First-principles data

DD-r2SCAN predicts that the (Sn(Ga) + Zn(Ga)) complex in GaInO4Zn (space group No. 10) (cation-ordered structure, lowest-energy configuration for each charge state) (remark: not checked against measurements) has a relaxation volume in charge state +1 with the Fermi level at the valence band maximum of 13.4 Å^3 and a defect relaxation volume in charge state +1 at E_F = E_CBM of 17.1 Å^3.
ωB97M-V/SMD//B3LYP-D4 gives aqueous-phase Si–C scission by F⁻ in the Si(OH)F2-CH2SiH3 cluster model of SiC or SiCO (with 3 extra explicit water molecules and 1 M etchant, via an associative route) (remark: this method missed its lab check) a relative Gibbs energy of the pre-reactive complex (25 °C, separated reactants as zero) of 12.9 kJ/mol, a G_rel of the 1st TS (forming Si–F bond, 25 °C, zero at separated reactants) of 23.0 kJ/mol, a ΔG of the adduct intermediate with respect to the separate reactants at 25 °C of 1.8 kJ/mol, a Gibbs energy of the second transition state relative to the separated reactants (Si-O forms, Si-C breaks and H transfer, 25 °C) of 137.8 kJ/mol and a ΔG(separated reactants → product complex) at 25 °C of -88.8 kJ/mol.
r2SCAN+rVV10 gives the reaction Cl* + B2H6 → H* + B2H5Cl on Cl-terminated Si(100)-(2×1), one Cl per surface dimer atom (lateral cell area: 1.18 nm²) a d_TS(B–Cl) of the bond formed in the reaction of 2.08 Å, a d_TS(H–Si) of the bond formed in the reaction of 1.65 Å, a d_TS(Cl–Si) of the bond cleaved in the reaction of 2.44 Å, a d_TS(B–H) of the bond cleaved in the reaction of 1.37 Å, a lower limit of the transition-state imaginary frequency of 311 cm^-1 and a ZPE correction to E_TS (reference: separated reactants) of -0.03 eV.
r2SCAN predicts that antipolar orthorhombic (Pbca) ZrO2 with Sn on 6.25% of the cation sites and uncompensated vacancies on 1.56% of the O sites (stress-free, one quasi-random Zr30Sn2O63 cell) (remark: not checked against measurements) has a computed bandgap (counting any defect levels) of 2.8 eV.